Calculated properties

Q: What does DFT-HSE06 give for a vacant Si site near the interface of SiO2 on 4H-SiC(11-20) (0.7 Å into the 4H-SiC from interface 1, at a site bonded to 3 C + 1 O) (remark: one site in one model; the defect moves or rebonds away from this site)?
A: The net spin magnetic moment in charge state +2 is 0.00 Bohr magnetons and the minimum carbon–carbon separation across the vacancy in the +2 charge state is 1.47 Å.

Q: What does r2SCAN+rVV10 give for free-standing monolayer h-BN with a six-atom hole (one ring) (in a periodic sheet of 66 atoms)?
A: The total magnetization is 0.00 Bohr magnetons, the radius of the widest straight channel through the sheet (to the nuclei) is 2.83 Å, the out-of-plane buckling is 0.04 Å and the largest displacement of an atom as the defect relaxes is 0.34 Å.

Task: estimate the DFT-HSE06 result for Y on W's site beside an adatom of H in free-standing monolayer 2H-WS2 (remark: the same atoms are lower as another defect; the spin is unsure; may be a broken-symmetry spin state; such sites, shapes and spins missed their lab check).
Answer: net spin magnetic moment (q = 0) 0.0 Bohr magnetons

Q: What does DFT-HSE06 give for a Ga dangling bond (backed by three N) near the interface of Si3N4 on GaN(1-100) (0.6 Å into the GaN from interface 1) (remark: one site in one model)?
A: The net spin magnetic moment in charge state 0 is 1 Bohr magnetons, the minimum bond length at the Ga atom (Ga–N bond), charge state 0 is 1.997 Å, the Q(Ga) from IAO analysis, charge state 0 is 0.55 e and the peak single-atom spin from Hirshfeld population analysis, on Ga, in the 0 charge state is 0.45 Bohr magnetons.

Q: What does DFT-HSE06 give for V_O + S near the interface of o-Hf0.5Zr0.5O2(100) on amorphous SiO2 (0.3 Å into the orthorhombic Hf0.5Zr0.5O2 from interface 1) (remark: one site in one model)?
A: The net spin magnetic moment in charge state +2 is 0.00 Bohr magnetons, the minimum bond length at the S atom (S–O bond), charge state +2 is 1.715 Å and the Q(S) from IAO analysis, charge state +2 is 0.06 e.

Q: What does DFT-HSE06 give for N replacing O, plus added F, near the interface of an amorphous SiO2 layer on amorphous InGaZnO4 (6.5 Å into the amorphous InGaZnO4 from interface 1) (remark: one site in one model; its depth differs with its charge)?
A: The net spin magnetic moment in charge state -2 is 0.00 Bohr magnetons.

Q: What does DFT-HSE06 give for an adatom of Cl on the S face of free-standing Janus 2H-WSSe monolayer (remark: such sites, shapes and spins missed their lab check)?
A: The net spin magnetic moment (q = +1) is 0.0 Bohr magnetons, the nearest-neighbour Cl–S distance in charge state +1 is 2.02 Å, the height of chlorine above the surface atomic plane of the 2D layer (charge state +1) is 1.90 Å, the Bader charge on Cl (q = +1) is -0.15 e, the net spin magnetic moment (q = 0) is 1 Bohr magnetons and the nearest-neighbour Cl–S distance in charge state 0 is 2.48 Å.

Q: What does DFT-HSE06 give for a vacant C site near the interface of Al2O3 on 4H-SiC(0001) (5.9 Å into the 4H-SiC from interface 2, the C face, (000-1), of 4H-SiC against Al2O3, at a site bonded to 4 Si) (remark: one site in one model)?
A: The net spin magnetic moment in charge state -1 is 1 Bohr magnetons, the minimum silicon–silicon separation across the vacancy in the -1 charge state is 2.50 Å and the peak single-atom spin from Hirshfeld population analysis, on Si, in the -1 charge state is 0.20 Bohr magnetons.